At the r²SCAN on r²SCAN+rVV10 geometries level, the reaction Si-O + H2O → Si-OH + H-O of one molecule with one Si-O bond in densified SiO2 glass (lowest found in a search over such bonds) (remark: the same calculation in r2SCAN+rVV10 missed its lab check on reaction energies; the glass is a bond-switching model) shows a reaction energy (from the free gas and the empty glass, negative if favourable) of -0.69 eV. At the optB88-vdW//rev-vdW-DF2 level, the loss of one O atom from adsorbed CH2CH(CH2)O to the Mo(321) surface, leaving CH2CHCH2* and O* (remark: not checked against measurements) shows a reaction energy (each species adsorbed separately) of -1.68 eV. According to optB88-vdW//rev-vdW-DF2, CCHCHC(ads) → CHCHC(ads) + C(ads) on Ru(10-11) (remark: not checked against measurements) has a reaction energy (each species adsorbed separately) of -0.07 eV. According to rev-vdW-DF2, the reaction CH3CO* → CH3* + CO* on Ir(111) (remark: not checked against measurements) has a reaction energy (each species adsorbed separately) of -0.48 eV. According to optB88-vdW//rev-vdW-DF2, the loss of one F atom from adsorbed SiFCH3 to the W(110) surface, leaving SiCH3* and F* (remark: not checked against measurements) has a reaction energy (each species adsorbed separately) of -0.47 eV. At the rev-vdW-DF2 level, the reaction cyclo[CH(SiI2)CHCHCHCH]* → cyclo[CH(SiI)CHCHCHCH]* + I* on Si-terminated hexagonal MoSi2(10-11) (remark: not checked against measurements; the surface itself rearranges) shows a reaction energy (each species adsorbed separately) of -1.09 eV. At the rev-vdW-DF2//r²SCAN+rVV10 level, the reaction O-H* + Mo(NtBu)2(NMe2)2 → O-Mo(NtBu)(NHtBu)(NMe2)2* (Mo(NtBu)2(NMe2)2 = bis(tert-butylimido)bis(dimethylamido)molybdenum) on β-Si3N4(0001) with 6.0 OH and 6.0 NH per nm² (1.50 nm² cell) (remark: not checked against measurements; the slab has a lower form) shows a reaction energy (from the separated reactants to the adsorbed products) of -1.00 eV. At the optB88-vdW//rev-vdW-DF2 level, the reaction SiF3I* → SiF3* + I* on Si-terminated C54-TiSi2(111) (remark: not checked against measurements) shows a reaction energy (each species adsorbed separately) of -0.88 eV. At the ωB97M-V//r²SCAN+rVV10 level, the reaction Ti(NMe2)4 → Ti(NMe2)3* + NMe2* (Ti(NMe2)4 = tetrakis(dimethylamido)titanium) on amorphous HfO2 with 6.7 OH/nm² (1.19 nm² cell) (remark: not checked against measurements; one patch of a glass that a learned potential made) shows a reaction energy (from the separated reactants to the adsorbed products) of -0.80 eV. At the optB88-vdW//rev-vdW-DF2 level, breakdown of Al(CH3)2 already adsorbed on Al-terminated θ-CuAl2(001) into co-products Al(CH3)* and CH3* (remark: this method puts whole depositions too far uphill) shows a reaction energy (each species adsorbed separately) of -0.19 eV. According to rev-vdW-DF2//r²SCAN+rVV10, the etch step Cl(g) → Cl (on the site's own Si), with the surface's Ge-Si (the named bond) parted (the first reaction of Cl• near the Si-Ge back bond of (*Ge)(*Si)SiCl2; once the site has reacted with 1 Cl2; Ge in place of one of the site's Si neighbours) on Si(100)-(2×1):Cl with one Cl on each dimer atom (1.18 nm² cell) (remark: not checked against measurements; includes the strain of a crowded layer; the path was followed in a higher electronic state; without the halogen atom's spin-orbit coupling) has a reaction energy (from the separated reactants to the product) of -2.49 eV. According to RPBE//rev-vdW-DF2, the bond-breaking step CH3CHCH2* → CH2CHCH2* + hydrogen adatom on rhodium (111) with a preadsorbed CH3C density of 4.0 nm⁻² (1.01 nm² cell) (remark: not checked against measurements) has a reaction energy (each species adsorbed separately) of -0.28 eV. According to rev-vdW-DF2//r²SCAN+rVV10, the reaction H* + H* → H2(g) (recombinative desorption) at facing atoms of two dimer rows (Ge-H and Ge-H) on H-covered Si(001)-2×1 (2.36 nm² cell) (remark: not checked against measurements; the path was followed in a higher electronic state) has a reaction energy (to the adsorbed products, before desorption) of 1.57 eV and a desorption energy of the gaseous product of 0.07 eV.